Ti-V compound Ti3V2 (R-3m) / MACE-MPA-0 (machine-learned potential) / incompressibility 104 GPa